crystal; space group; system; method; remark; result
ferroelectric LiNbO3; -; Zn replacing Li, site fraction 1/8; SCAN+rVV10; doubtful; "net magnetic moment of the simulation cell (spin only) 0.316 μ_B; maximum local spin moment 0.063 μ_B"
RbLi2YCl6; #148; neutral Y monovacancy, simulation box of 40 atoms; r2SCAN+D3(BJ)-ATM; -; "net magnetic moment of the simulation cell (spin only) 3 μ_B; maximum local spin moment 0.418 μ_B"
NaF3; R-3m; O substituting for F (4-fold site), 1 in 24; r2SCAN; -; "net magnetic moment of the simulation cell (spin only) 1 μ_B; maximum local spin moment 0.562 μ_B"
Zn2NBr; #33; C replacing N, site fraction 1/8; r2SCAN; -; "net magnetic moment of the simulation cell (spin only) 1 μ_B; maximum local spin moment 0.461 μ_B"
W4STe7; #156; As replacing Te (site 1 of 7), site fraction 1/28; CAM-B3LYP; doubtful; "net magnetic moment of the simulation cell (spin only) 0.500 μ_B; maximum local spin moment 0.101 μ_B"
PtPdS4; #14; I replacing S (next to 2 Pd and 1 S), dopant: I, 6.25%; AK13; -; "net magnetic moment of the simulation cell (spin only) 1 μ_B; maximum local spin moment 0.425 μ_B"
Ba2MnO3; C2/c; La substituting for Ba (site 2 of 2), 1 in 8; mTASK; not the ground state; "net magnetic moment of the simulation cell (spin only) 19 μ_B; maximum local spin moment 4.511 μ_B"
Ba2AuN; #166; Ge replacing N, site fraction 1/13; r2SCAN+D3(BJ); -; "net magnetic moment of the simulation cell (spin only) 1 μ_B; maximum local spin moment 0.456 μ_B"
LiCa4B3N6; #229; neutral H interstitial, simulation box of 28 atoms; r2SCAN+D3(BJ); -; "net magnetic moment of the simulation cell (spin only) 1 μ_B; maximum local spin moment 0.154 μ_B"
PdAg2F6; P-31m; neutral Pd-on-Ag antisite, 27-atom cell; PBEsol; -; "net magnetic moment of the simulation cell (spin only) 1 μ_B; maximum local spin moment 0.866 μ_B"
FeCo4Ga3; #123; Ni replacing Fe, site fraction 1/4; r2SCAN; doubtful; net magnetic moment of the simulation cell (spin only) 20.62 μ_B
RbMg4Sb3; #166; Bi replacing Mg (4-fold site), site fraction 1/16; r2SCAN; -; "net magnetic moment of the simulation cell (spin only) 1 μ_B; maximum local spin moment 0.246 μ_B"